First-principles data

Within PET-OMat-S (machine-learned potential), HfTi₂N₃ (space group No. 12) (+1% biaxial strain in the (010) plane) is found to have a strain-induced change in total energy of 3.347 meV/atom and a direction-averaged in-plane stress σip (positive for tension) of 5.026 GPa.
Within PET-MAD-S 1.6 (machine-learned potential), V₂WSiGe₅ (space group No. 1) (-3.6% uniaxial strain along [010]) is found to have a strain-induced change in total energy of 17.95 meV/atom and a σ_uniaxial (tensile > 0) of -11.76 GPa.
Within PBEsol, Co₅Al₄ (space group No. 139) (-3% biaxial strain in the (001) plane) is found to have a strain-induced change in total energy of 17.32 meV/atom and a direction-averaged in-plane stress σip (positive for tension) of -7.588 GPa.
Within PET-OMat-S (machine-learned potential), Ni₁₂In₂AlGa (space group No. 139) (-2.4% biaxial strain in the (001) plane, other dimensions held) is found to have a strain-induced change in total energy of 16.74 meV/atom and a direction-averaged in-plane stress σip (positive for tension) of -9.774 GPa.
Within EAM (force field), Ta₅Ag₃ (space group No. 12) (+1.6% biaxial strain in the (010) plane, other dimensions held) is found to have a strain-induced change in total energy of 9.746 meV/atom and a direction-averaged in-plane stress σip (positive for tension) of 5.173 GPa.
Within PET-OMat-S (machine-learned potential), corundum-type V₂O₃ (+2.25% shear strain between [0001] and [11-20]) is found to have a strain-induced change in total energy of 1.331 meV/atom and a shear stress of 1.736 GPa.
Rh2Pt5 (space group C2/m) (-1% uniaxial strain along [100]) was studied in PET-OMAD-S (machine-learned potential), where its strain-induced change in total energy equals 1.034 meV/atom and its σ_uniaxial (tensile > 0) equals -2.288 GPa.
Zr2CrAg (space group P4/mmm) (+2% biaxial strain in the (001) plane) was studied in SevenNet-l3i5 (machine-learned potential), where its strain-induced change in total energy equals 4.457 meV/atom and its direction-averaged in-plane stress σip (positive for tension) equals 1.941 GPa.
Cd₄HgTe₂Se₃ (space group No. 8) (+3% biaxial strain in the (100) plane, other dimensions held) was studied in Stillinger-Weber (force field), where its strain-induced change in total energy equals 18.49 meV/atom and its direction-averaged in-plane stress σip (positive for tension) equals 3.104 GPa.
Within PET-MAD-S 1.6 (machine-learned potential), Au₂Pb₃ (space group No. 194) (+0.5% biaxial strain in the (0001) plane) is found to have a strain-induced change in total energy of 0.272 meV/atom and a direction-averaged in-plane stress σip (positive for tension) of 0.317 GPa.
Within r2SCAN, FeGaO₄ (space group No. 109) (+1.6% biaxial strain in the (001) plane) (remark: doubtful) is found to have a strain-induced change in total energy of 5.354 meV/atom.
GaAl₄N₂P₃ (space group No. 119) (+1% uniaxial strain along [001]) was studied in PET-OMAD-S (machine-learned potential), where its strain-induced change in total energy equals 0.346 meV/atom and its σ_uniaxial (tensile > 0) equals 0.734 GPa.
Within MACE-MPA-0 (machine-learned potential), antifluorite K₂ReCl₆ (space group No. 225) (+3% uniaxial strain along [001]) (remark: not the ground state) is found to have a strain-induced change in total energy of 1.124 meV/atom and a σ_uniaxial (tensile > 0) of 0.423 GPa.
Within PBEsol, Cd₂Hg₂STe₃ (space group No. 156) (+1% biaxial strain in the (0001) plane, other dimensions held) is found to have a strain-induced change in total energy of 1.917 meV/atom and a direction-averaged in-plane stress σip (positive for tension) of 0.940 GPa.
Ti₄AlN₃ (space group No. 194) (+3% biaxial strain in the (10-10) plane, other dimensions held) was studied in LDA+U, where its strain-induced change in total energy equals 29.27 meV/atom and its direction-averaged in-plane stress σip (positive for tension) equals 13.27 GPa.
Within GFN1-xTB (tight binding), ordered Bi₂S₀.₅Te₂.₅ (space group No. 8) (+1.5% shear strain between [010] and [001]) is found to have a strain-induced change in total energy of 0.579 meV/atom and a shear stress of 0.433 GPa.
La₃Pt₂CuIn₃ (space group No. 189) (+4.5% shear strain between [0001] and [1-100]) was studied in SevenNet-l3i5 (machine-learned potential), where its strain-induced change in total energy equals 3.448 meV/atom and its shear stress equals 1.024 GPa.
Within PET-OMat-S (machine-learned potential), Mo₄GaTe₄Se₄ (space group No. 216) (+1.5% biaxial strain in the (001) plane) is found to have a strain-induced change in total energy of 3.680 meV/atom and a direction-averaged in-plane stress σip (positive for tension) of 1.421 GPa.
BaScCuSe3 (space group Cmcm) (-1.5% uniaxial strain along [100]) was studied in SevenNet-l3i5 (machine-learned potential), where its strain-induced change in total energy equals 1.301 meV/atom and its σ_uniaxial (tensile > 0) equals -1.133 GPa.
MnCu4Hg5 (space group P4/mmm) (+1.2% biaxial strain in the (001) plane) was studied in r2SCAN (remark: doubtful), where its strain-induced change in total energy equals 1.377 meV/atom.
Within EAM (force field), WCo₅ (space group No. 65) (+1.2% biaxial strain in the (001) plane) (remark: doubtful: it relaxed to a cell whose proportions differ from the given one's by over 8%) is found to have a strain-induced change in total energy of 1.300 meV/atom and a direction-averaged in-plane stress σip (positive for tension) of 1.246 GPa.
Within r2SCAN+D3(BJ)-ATM, anti-ReO3 Cu₃N (+1.6% biaxial strain in the (110) plane, other dimensions held) is found to have a strain-induced change in total energy of 6.036 meV/atom and a direction-averaged in-plane stress σip (positive for tension) of 4.323 GPa.
Within r2SCAN, Ti2CoNiSi2 (space group R3m) (+2% biaxial strain in the (0001) plane) is found to have a strain-induced change in total energy of 7.467 meV/atom and a direction-averaged in-plane stress σip (positive for tension) of 4.129 GPa.
Within LDA, nevskite (BiSe) (+3% shear strain between [11-20] and [0001]) is found to have a strain-induced change in total energy of 2.744 meV/atom and a shear stress of 1.037 GPa.